Crystal & Space group & Theory & Magnetic moment [μB per atom] \\
\hline
YSb3S6 & Pmn21 & HSEsol & 0.00 \\
PdPtP4 & P21/c & r2SCAN+rVV10 & 0.00 \\